Within r²SCAN+rVV10, the band of the antisymmetric N-H stretch of weakly hydrogen-bonded NH2 bonded to Si (one mode per cell) at the reacting site before the step N-HfCl(NH2)2* + NH3 → N-Hf(NH2)3* + HCl (earlier: HfCl4 binds at N-H and loses Cl as HCl, then NH3 replaces the grafted group's Cl with NH2, releasing HCl (twice)) on β-Si3N4(0001) with NH2 and NH coverages of 6.0 and 6.0 nm⁻² (cell covering 1.5 square nanometres) (remark: such values missed their lab check in r2SCAN+rVV10; rough for a hydrogen-bonded group) is found to have a band position with Morse anharmonic correction of 3433 cm⁻¹.
The band of the free O-H stretch of hydrogen-bonded OH2 bonded to Mg (one mode per cell) at the reacting site before the step Mg-O-H* + Hf(NMe2)4 → Mg-O-Hf(NMe2)3* + HNMe2 (earlier: MgCp2 binds at O-H and loses Cp as CpH, then H2O replaces the grafted group's Cp with OH, releasing CpH) on (101)-oriented alpha-cristobalite SiO2 with 4.9 Q3 Si-OH surface sites per nm² (cell covering 1.6 square nanometres) was studied in r²SCAN+rVV10 (remark: such values missed their lab check in r2SCAN+rVV10; other bonds also changed, which the equation doesn't show; rough for a hydrogen-bonded group), where its band position with Morse anharmonic correction equals 3648 cm⁻¹.
The band of the antisymmetric N-H stretch of weakly hydrogen-bonded NH2 bonded to two Mo (one mode per cell) at the reacting site after the step NH3 → NH2* + H* (NH3 dissociates at a bond to H) on Mo(110), with half a layer of O in threefold hollows (2×1) (1.1 nm² cell) was studied in r²SCAN+rVV10 (remark: such values missed their lab check in r2SCAN+rVV10; the product may have lower forms; rough for a hydrogen-bonded group), where its band position with Morse anharmonic correction equals 3307 cm⁻¹.
The band of the O-H stretch of weakly hydrogen-bonded OH bonded to Ga and In (one mode per cell) at the reacting site before the step O-H* + O-SiH3* → (O)2SiH2* + H2 (earlier: SiH3(NiPr2) binds at O-H and loses NiPr2 as HNiPr2) on amorphous InGaZnO4 surface with 6.9 OH groups per nm² (cell covering 1.2 square nanometres) was studied in r²SCAN+rVV10 (remark: such values missed their lab check in r2SCAN+rVV10; one small patch, and a learned potential made the glass; rough for a hydrogen-bonded group), where its band position with Morse anharmonic correction equals 3468 cm⁻¹.
The band of the O-H stretch of weakly hydrogen-bonded OH bonded to two Al (2 modes per cell) at the reacting site before the step O-H* + O-HfCl3* → (O)2HfCl2* + HCl (earlier: HfCl4 binds at O-H and loses Cl as HCl) on hydroxylated α-Al2O3(0001), with 15.3 bridging OH per nm² (1.4 nm² cell) was studied in r²SCAN+rVV10 (remark: such values missed their lab check in r2SCAN+rVV10; rough for a hydrogen-bonded group), where its band position with Morse anharmonic correction equals 3529 cm⁻¹.